[optB88-vdW//rev-vdW-DF2] reaction Rh(hfac)(CO)2(g) + 1/2 SiH4(g) → Rh(s) + 1/2 SiH3OC(CF3)(CHC(CF3)(O))(g) + 1/2 Hhfac(g) + 2 CO(g), Hhfac: hexafluoroacetylacetone (enol), hfac: hexafluoroacetylacetonate (remark: this method missed its lab check, putting depositions too far uphill): electronic reaction energy = 1.07 eV, reaction free energy with each gas at 1 bar (200 °C) = -0.11 eV, reaction free energy with each gas at 1 bar (300 °C) = -0.34 eV, reaction free energy with each gas at 1 bar (400 °C) = -0.57 eV
[rev-vdW-DF2] reaction Ru(EtCp)(dmpd)(g) + 14 NH3(g) → Ru(s) + 14 HCN(g) + 24 H2(g), dmpd: 2,4-dimethylpentadienyl (remark: this method missed its lab check, putting depositions too far uphill): electronic reaction energy = 30.82 eV, reaction free energy with each gas at 1 bar (200 °C) = 10.53 eV, reaction free energy with each gas at 1 bar (300 °C) = 7.45 eV, reaction free energy with each gas at 1 bar (400 °C) = 4.31 eV
[optB88-vdW//rev-vdW-DF2] reaction MoO2(acac)2(g) + Zn(C2H5)2(g) → Mo(s) + Zn(g) + CHCCCH(g) + 2 C2H4(g) + 6 CO(g) + 7 H2(g), acac: acetylacetonate (remark: this method missed its lab check, putting depositions too far uphill): electronic reaction energy = 16.85 eV, reaction free energy with each gas at 1 bar (200 °C) = 4.78 eV, reaction free energy with each gas at 1 bar (300 °C) = 2.69 eV, reaction free energy with each gas at 1 bar (400 °C) = 0.59 eV